| crystal | space group | case | method | remark | result |
|---|---|---|---|---|---|
| an isolated pair of neutral Sr and Zr atoms | - | lowest electronic state found, spin-unrestricted | scalar-relativistic LDA | unlike r2SCAN's | 2M_S at R = 2 Å 0.00; 2M_S at R = 2.2 Å 0.00 |
| Y₂Ni₂Sn intermetallic | Immm | r2SCAN structure, axes a < b < c | PBEsol + Boltzmann transport with a constant relaxation time | the same calculation in r2SCAN missed its lab check on Hall coefficients for a constant mean free path; a component's sign depends on the scattering that is assumed | 295 K ordinary Hall coeff. (low field, B along a, − for electrons, + for holes) -3.61 ×10⁻¹⁰ m³/C; normal Hall coefficient at 295 K (low field along b, negative for n-type conduction) -3.31 ×10⁻¹⁰ m³/C; low-field ordinary Hall coefficient R_H at 295 K for B ∥ c -1.28 ×10⁻¹⁰ m³/C; direction-averaged initial slope dρ_H/dB of the ordinary Hall resistivity at 295 K (negative if electron-like) -2.73 ×10⁻¹⁰ m³/C |